{"compound": "orthorhombic O₆PbSn₂Sr", "space_group": "Amm2", "system": "+3% uniaxial strain along [010], other dimensions held", "method": "DFT-PBE", "effective mass of electrons [m_0]": 0.57}
{"compound": "orthorhombic CaO₆PbTiZr", "space_group": "Aem2", "method": "DFT (LDA)", "remark": "doubtful", "effective mass of electrons [m_0]": 0.75}
{"compound": "monoclinic GaIn₂N₆Sc₃", "space_group": "C2/m", "method": "DFT (LDA)", "effective mass of electrons [m_0]": 0.23}
{"compound": "In5Ga3Se8", "space_group": "C2", "method": "SCAN", "effective mass of electrons [m_0]": 0.32}
{"compound": "monoclinic O₈Si₃Sn", "space_group": "C2", "method": "DFT-PBE", "effective mass of electrons [m_0]": 0.81}
{"compound": "tetragonal Pb₂SeTe", "space_group": "P4/mmm", "system": "+1.5% uniaxial strain along [110], other dimensions held", "method": "DFT-PBE", "remark": "doubtful: the gap is so narrow that the bands may be inverted", "effective mass of electrons [m_0]": 0.14}
{"compound": "rhombohedral Cd₇S₆Se", "space_group": "R3m", "system": "-1% biaxial strain in the (0001) plane", "method": "PW91", "effective mass of electrons [m_0]": 0.11}
{"compound": "tetragonal niobium oxyphosphate (NbPO₅)", "space_group": "P4/nmm", "system": "+2.25% shear strain between [001] and [100]", "method": "DFT-PBEsol", "effective mass of electrons [m_0]": 1.52}
{"compound": "orthorhombic BiCa₂NbO₆", "space_group": "Amm2", "method": "DFT-PBE", "effective mass of electrons [m_0]": 0.94}
{"compound": "SrMgO2", "space_group": "Pnma", "method": "DFT (r2SCAN)", "effective mass of electrons [m_0]": 0.38}
{"compound": "rhombohedral AlBiO₃", "space_group": "R3c", "system": "-2.4% uniaxial strain along [0001]", "method": "PW91", "effective mass of electrons [m_0]": 0.43}
{"compound": "cubic Hf₂O₇Sb₂", "space_group": "Fd3̄m", "method": "RPBE", "effective mass of electrons [m_0]": 0.49}
{"compound": "orthorhombic O₉Ta₂Te₂", "space_group": "Fdd2", "system": "on the lattice of Te2V2O9", "method": "DFT (r2SCAN)", "effective mass of electrons [m_0]": 0.74}
{"compound": "monoclinic GeO₈SiSn₂", "space_group": "Pm", "system": "+0.75% biaxial strain in the (001) plane", "method": "revTPSS", "effective mass of electrons [m_0]": 0.22}
{"compound": "B3P2N", "space_group": "Cmc21", "method": "GFN1-xTB (tight binding)", "remark": "doubtful", "effective mass of electrons [m_0]": 1.02}
{"compound": "monoclinic AlBGa₂N₄", "space_group": "Pm", "system": "-2% biaxial strain in the (001) plane", "method": "DFT-PBEsol", "effective mass of electrons [m_0]": 0.36}
{"compound": "rhombohedral BaC₂CdO₆", "space_group": "R3̄m", "method": "PBEsol+D3(BJ)", "effective mass of electrons [m_0]": 0.64}
{"compound": "monoclinic AlGa₃In₂N₆", "space_group": "Cm", "method": "DFT-PBEsol", "effective mass of electrons [m_0]": 0.14}
{"compound": "HgMgS2", "space_group": "P3m1", "method": "revPBE", "effective mass of electrons [m_0]": 0.13}
{"compound": "MgO₈Sn₆Zn", "system": "2D sheet, +4% biaxial strain in its plane", "method": "WC", "effective mass of electrons [m_0]": 0.46}
{"compound": "monoclinic La₂NbO₈Ta", "space_group": "P2", "system": "-0.5% uniaxial strain along [001]", "method": "DFT-PBEsol", "effective mass of electrons [m_0]": 2.25}
{"compound": "hexagonal GaI₃O₉", "space_group": "P6₃", "system": "+1.2% biaxial strain in the (0001) plane", "method": "DFT-PBE", "effective mass of electrons [m_0]": 0.90}
{"compound": "trigonal BePbSSe", "space_group": "P3m1", "method": "DFT-PBEsol", "effective mass of electrons [m_0]": 0.42}
{"compound": "tetragonal CaO₄Zn₃", "space_group": "I4̄2m", "method": "PBE+D4", "effective mass of electrons [m_0]": 0.26}